PBEsol gives AlBN₂ in P3m1, No. 156 an a of 2.851 Å and a unit-cell parameter c of 4.669 Å.
PBE gives F substituting for C in NbMo2CN2 in P3m1 (1 in 4) an a of 2.931 Å, a unit-cell parameter c of 8.645 Å, an avg. dopant–NN distance (6 neighbors) of 2.326 Å and a relative change in volume per atom of 1.640 %.
When Cs2SnI6 (Fm-3m) is measured, a = 11.628 Å (cubic, powder, 298 K, XRD Rietveld refinement). PBEsol gives Cs₂SnI₆ in Fm-3m, No. 225 an a of 11.56 Å, a volumetric mass density of 4.932 g/cm3, a mean NN distance of 3.142 Å and a mean interatomic distance between cesium and its 12 nearest neighbouring atoms of 4.086 Å.
PBE predicts that an In-on-Zn substitution in Li₄H₃ZnN₃ in Imm2, No. 44 (on 1 of 4 sublattice sites) has an a of 3.738 Å, a lattice constant b of 10.69 Å, a unit-cell parameter c of 4.812 Å, an avg. dopant–NN distance (4 neighbors) of 2.244 Å and a relative change in volume per atom of 5.788 %.
PBE predicts that Ga₂PAs in C2/m, No. 12 has an a of 13.33 Å, a lattice constant b of 3.977 Å, a unit-cell parameter c of 6.890 Å, a volumetric mass density of 4.529 g/cm3, a mean NN distance of 2.380 Å and a conventional unit-cell parameter β of 99.87 degrees.
PBE+D3(BJ) predicts that In₂TeS in Cm, No. 8 has an a of 7.131 Å, a lattice constant b of 4.117 Å, a unit-cell parameter c of 8.673 Å, a volumetric mass density of 5.278 g/cm3, a mean NN distance of 2.700 Å and a mean interatomic distance between tellurium and its 3 nearest neighbouring atoms of 2.807 Å.
r2SCAN gives a N-on-O substitution in CuO in P4₂/mmc, No. 131 (dopant: N, 6.25%) an a of 2.895 Å, a unit-cell parameter c of 5.128 Å, an avg. dopant–NN distance (4 neighbors) of 1.899 Å and a relative change in volume per atom of -0.391 %.
PBEsol predicts that HfTiN in Pmn2₁, No. 31 has an a of 3.118 Å, a lattice constant b of 5.143 Å, a unit-cell parameter c of 5.070 Å, a volumetric mass density of 9.818 g/cm3, a mean NN distance of 2.123 Å and a minimum nearest-neighbour distance of 2.085 Å.